* c-In2O3, native O interstitial (O(i)), defect charge of 0: r²SCAN (remark: such values missed their lab check) initial-state ΔEB(O 1s) w.r.t. perfect crystal (one atom at r = 2.9 Å from defect center, higher-valued of 2 site types at this r) -0.02 eV, initial-state O 1s core-level binding energy shift relative to the pristine crystal for an atom 3.1 Å from the defect center 0.21 eV, initial-state O 1s core-level binding energy shift relative to the pristine crystal for an atom 3.6 Å from the defect center 0.03 eV, initial-state O 1s core-level binding energy shift relative to the pristine crystal for an atom 4.1 Å from the defect center 0.21 eV, initial-state O 1s core-level binding energy shift relative to the pristine crystal for an atom 5.3 Å from the defect center 0.16 eV
* sinoite (Si2N2O), substitutional Cr on the Si site (CrSi), global-minimum configuration found for each charge state: r²SCAN (remark: the supercell may bias an open shell's anisotropy; not checked against measurements) minimum principal component of the elastic dipole tensor, charge state -1, Fermi level at the valence band maximum (positive for expansion) 5.6 eV, intermediate principal component of the defect elastic dipole in charge state -1, Fermi energy at the valence-band maximum, positive for a defect that expands the host 8.3 eV, largest principal elastic dipole component, q = -1, Fermi level referenced to and set at the VBM (positive sign for lattice dilation) 15.8 eV
* iPrOH adsorbed on Ir(111), with a quarter layer of O in fcc hollows (2×2), intact molecule, surface coverage 0.98 nm^-2: rev-vdW-DF2 (remark: not checked against measurements) adsorption energy, defined as E(adsorbate/surface) − E(surface) − E(free adsorbate) -1.01 eV
* gas-phase dissociative ionization e⁻ + SH(OMe) → SH⁺ + OCH3 + 2 e⁻: r2SCAN-D4//ωB97X-D3(BJ) (remark: not checked against measurements) thermodynamic threshold (T = 0 K) 12.67 eV
* bare α-Al2O3(0001), ordered monolayer of the phosphonic acid C6H7O3P (R-PO(OH)2 → RPO3H* + H*, R = phenyl, H* on a surface anion), 2.56 molecules per nm², 1 per cell: rev-vdW-DF2 (remark: this kind of calculation missed its lab check; protons moved, so the layer isn't quite the equation's product; includes a rearrangement of the surface) d_SAM (top uncoated-surface atom to top adsorbate atom, excl. H) 7.3 Å
* 1T-HfS2 (P-3m1), substitutional B on the Hf site (BHf), Δμi = 0 for all elements, relative to the elemental phases: rev-vdW-DF2 with HSE06 band edges (remark: not checked against measurements) defect formation energy E^f for a mid-gap Fermi level 5.34 eV, lowest-formation-energy charge state at midgap -1 e
* amorphous HfO2 surface with an OH density of 6.7 nm⁻², reaction O-H* + Hf(MeCp)2Me(OMe) → O-Hf(MeCp)2Me* + MeOH (Hf(MeCp)2Me(OMe) = methoxo(methyl)bis(methylcyclopentadienyl)hafnium), 1.19 nm² supercell, gas pressure 10 Pa: transition-state theory on HSE06-D3(BJ)//r2SCAN+rVV10 (remark: r2SCAN+rVV10 missed its lab check on sticking probabilities; a lower path may exist; one patch of a glass that a learned potential made) log10 of the net turnover frequency in s⁻¹ at 150 °C, neglecting competing reactions -1.4, log10 of the net turnover frequency in s⁻¹ at 250 °C, neglecting competing reactions 1.4, log10 of the net turnover frequency in s⁻¹ at 350 °C, neglecting competing reactions 2.0, log10 of the net turnover frequency in s⁻¹ at 450 °C, neglecting competing reactions 1.2
* In3AlAs4 (P-43m), interstitial Si, an ordered alloy: DD-RSH-CAM (remark: a lower state may be missing; a further charge may be stable; this method missed its lab check) lowest stable net charge 0.00 e
* gas-phase bond fission of SiFBr3 yielding SiFBr2 + Br: ωB97M-V//ωB97X-D3(BJ) (remark: not checked against measurements) bond dissociation energy at 0 K 3.92 eV
* a-InGaZnO (In:Ga:Zn = 4:1:1), O atom (bonded to 3 In and 1 Ga at 1.98 to 2.29 Å), pristine, quenched model 4: HSE06 on r2SCAN geometries (remark: such values missed their lab check; a learned potential made the glass) ¹⁷O C_Q -1.77 MHz
* diamond cubic Si (Fd-3m), interstitial H, in its lowest form at each charge: DD-r2SCAN minimum principal component of the elastic dipole tensor, charge state +1, Fermi level at the valence band maximum (positive for expansion) 4.2 eV, intermediate principal component of the defect elastic dipole in charge state +1, Fermi energy at the valence-band maximum, positive for a defect that expands the host 4.2 eV, largest principal elastic dipole component, q = +1, Fermi level referenced to and set at the VBM (positive sign for lattice dilation) 8.7 eV
* 4H-SiC (P63mc), interstitial Pt, net spin 0 μB at charge +2 and 1 μB at charge +1: DD-r2SCAN (remark: such values missed their lab check) Franck–Condon shift dFC in charge state +2, from the geometry of charge state +1 0.66 eV, Huang-Rhys parameter for charge state +2, from the relaxed geometry of charge state +1 23, effective phonon energy ħΩ in charge state +2, along the +2/+1 configuration coordinate 26 meV, Franck–Condon shift dFC in charge state +1, from the geometry of charge state +2 0.48 eV, Huang-Rhys parameter for charge state +1, from the relaxed geometry of charge state +2 18, effective phonon energy ħΩ in charge state +1, along the +2/+1 configuration coordinate 22 meV
* HCO adsorbed on CH2CHCH2-precovered Rh(111) with 3.0 CH2CHCH2 per nm², 1.01 nm² surface supercell: rev-vdW-DF2 total net Bader charge summed over the adsorbate atoms -0.47 e, change in work function due to adsorption 0.13 eV, highest harmonic vibrational frequency of the adsorbate 2829 1/cm
* amorphous InGaZnO4, O atom (bonded to 2 In, 1 Ga and 1 Zn at 1.93 to 2.27 Å) (the lower in coupling of 2 such), defect-free, quenched sample 6: r²SCAN (remark: such values missed their lab check; a learned potential made the glass) ¹⁷O C_Q -2.22 MHz, EFG asymmetry parameter η 0.19
* the aqueous cleavage of the Si-O bond of Si(OH)F2-OH by OH⁻, 3 further explicit waters, etchant at 1 mol/L, an alternative to the lowest path found, associative path: ωB97M-V/SMD//B3LYP-D4 (remark: this method missed its lab check) overall free-energy barrier ΔG‡ (25 °C, largest climb from the reactants or any earlier minimum) 76.6 kJ/mol
* (010)-oriented monoclinic HfO2 between two (001)-oriented TiN electrodes with O added at an areal density of 3.7 nm⁻², Hf atom (bonded to 6 O at 2.06 to 2.19 Å; 2.6 Å from the defect's centre; 2.9 Å into the monoclinic HfO2(010) from the electrode's outer plane) at interstitial H (2.2 Å into the monoclinic HfO2(010) from the electrode's outer plane) in a stack: r2SCAN ΔSCF (remark: atoms' shifts narrowly missed their lab check; one small model of the interface; the shift's zero is unsure by a few tenths of an eV; the frozen core made Hf's shifts 21% too large in test molecules) Hf 4f binding energy shift referenced to the average in defect-free monoclinic HfO2(010) at 3–5.5 Å from the metal 0.22 eV